Simulation summary

CH3CH2OH* → CH2CH2OH* + H* on Ir(111) with 2.5 Me-amd per nm², 1.61 nm² cell, Me-amd: N,N'-dimethylacetamidinate
functional: harmonic transition-state theory on optB88-vdW//rev-vdW-DF2
remark: the same calculation in rev-vdW-DF2 missed its lab check on clean surfaces' barriers
log10 of the forward rate constant in s⁻¹ at 200 °C: 0.9
log10 of the forward rate constant in s⁻¹ at 300 °C: 2.8
log10 of the forward rate constant in s⁻¹ at 400 °C: 4.2
log10 of the reverse reaction rate per site in s⁻¹ at unit coverages and 300 °C: 5.8

the reaction HCOOH* → COOH* + H* on Rh(211) precovered with 1.7 (Cp) per nm², 1.78 nm² cell
functional: harmonic transition-state theory on RPBE//rev-vdW-DF2
remark: the barrier may be too high, as the path starts above the reactants' lowest state; the layer rearranges into a higher form than its reference, and a lower one may exist; the search may have missed a lower arrangement of the layer; the saddle is mainly another motion than the bond's breaking
log10 of the forward rate constant in s⁻¹ at 200 °C: 4.7
log10 of the forward rate constant in s⁻¹ at 300 °C: 6.0
log10 of the forward rate constant in s⁻¹ at 400 °C: 7.0
log10 of the reverse reaction rate per site in s⁻¹ at unit coverages and 300 °C: -1.5